Calculated properties

## amorphous InGaZnO4 quenched at 270 K/ps, O atom (bonded to 1 Ga and 2 Zn at 1.81 to 1.99 Å), sample 1, generated by quenching, no defect introduced
r2SCAN results
remark: such values missed their lab check; a learned potential made the glass
¹⁷O quadrupole coupling C_Q (eQV_zz/h): 4.99 MHz
electric field gradient asymmetry parameter: 0.56